DFT results

formula, symmetry, case, theory, remark, hafnium-177 hyperfine interaction tensor eigenvalue closest to zero [MHz], intermediate-magnitude principal value of the ¹⁷⁷Hf hyperfine tensor [MHz], principal component of A(¹⁷⁷Hf) with the largest absolute value [MHz]
polar orthorhombic hafnium(IV) oxide, #29, "defect pair of substitutional carbon on the oxygen site and substitutional yttrium on the hafnium site, charge 0, spin 1/2, on the O site with 4 Hf at a mean 2.18 Å, about C1 symmetry, nucleus: Hf with 6 O at 2.06 to 2.24 Å and 1 C at 2.38 Å, 2.38 Å from the atom with the most spin", HSE, the electron may be partly the host's own; the isotropic part lacks core polarization, 64.2, 65.6, 86.1